Simulation summary

Task: estimate the DFT-PBEsol result for Fe2IrAl (P4/mmm).
Answer: density of states within about 0.2 eV of the Fermi energy 1.138 states/eV per atom, Fermi velocity averaged over the Fermi surface 2.139 10⁵ m/s, spin polarisation in the vicinity of the Fermi level 4.01 % and maximum atom-resolved spin moment 1.936 Bohr magnetons

Q: What does DFT (r2SCAN) give for HfMoN₂ (P4/mmm, tetragonal) (lattice fixed to that of HfZrN₂)?
A: The density of states within about 0.2 eV of the Fermi energy is 0.716 states/eV per atom and the Fermi velocity averaged over the Fermi surface is 4.283 10⁵ m/s.

Task: estimate the GFN1-xTB (tight binding) result for AlB₃P₄ (Imm2, orthorhombic).
Answer: density of states within about 0.2 eV of the Fermi energy 0.134 states/eV per atom

Q: What does DFT (LDA) give for Fe6GaSn (P-6m2) (no spin)?
A: The density of states within about 0.2 eV of the Fermi energy is 2.588 states/eV per atom.